Simulation summary

At the r²SCAN+rVV10 level, the (010) surface of O12Pb2PtSn3 (Cmmm, no. 65) shows an ionization potential of 7.03 eV.
At the r2SCAN level, the (010) surface of CdMgO12Ta4 (Cmmm, no. 65) shows an ionization potential of 7.78 eV.
At the r2SCAN level, the (11-20) surface of Ca3LiO6Sb (R-3c, no. 167) shows an ionization potential of 4.61 eV.
According to r2SCAN, the (11-20) surface of F18Ga3K4Li3Tl2 (P-3m1, no. 164) has an ionization potential of 7.17 eV.
At the r2SCAN level, the (01-12) surface of Cs2KYH6 (R-3m) shows an ionization potential of 4.26 eV.
According to r²SCAN+rVV10, the (0001) surface of Ra(NO3)2 (R-3m) has an ionization potential of 7.15 eV.
At the r2SCAN level, the (101) surface of BaCaSn (Pnma, no. 62) shows an ionization potential of 2.56 eV.
At the r²SCAN+rVV10 level, the (110) surface of enargite AsCu3S4 shows an ionization potential of 5.00 eV.
At the r2SCAN level, the (010) surface of ordered Ga0.5Al0.5P (Pmc2_1, no. 26) shows an ionization potential of 5.71 eV.
At the r2SCAN level, the (001) surface of La4ZnO4TeSe2 (I-4m2) shows an ionization potential of 6.14 eV.
According to r2SCAN, the (10-10) surface of Ba4Ca8F3H21 (P321, no. 150) has an ionization potential of 5.11 eV.
At the r²SCAN+rVV10 level, the (10-10) surface of wurtzite beryllium telluride shows an ionization potential of 5.40 eV.
According to r2SCAN, the (110) surface of CLiSc (F-43m, no. 216) has an ionization potential of 3.21 eV.
According to r²SCAN+U+rVV10, the (100) surface of Bi2Mn2NiO8 (C2/m, no. 12) has an ionization potential of 4.48 eV.
According to r²SCAN+rVV10, the (011) surface of ScAl3C3 (Pnma) has an ionization potential of 4.13 eV.
According to r²SCAN+rVV10, the (10-3) surface of LiSr3AlSb2Se2 (P21/c) has an ionization potential of 3.66 eV.